DFT results

| formula | system | functional | Hirshfeld partial charge on antimony [e] | least positive chlorine partial atomic charge (Hirshfeld) [e] | maximum Hirshfeld partial charge among the Cl atoms [e] | integrated spin density on the Sb atom (Hirshfeld partitioning) | minimum Hirshfeld spin population on any Cl atom | highest Cl Hirshfeld spin population |
|---|---|---|---|---|---|---|---|---|
| gaseous SbCl3(OMe2)⁻ | doublet, in loosely held pieces, anion of: trichloro(dimethyl ether)antimony | ωB97X-D3(BJ) | 0.23 | -0.44 | -0.25 | 0.80 | 0.05 | 0.06 |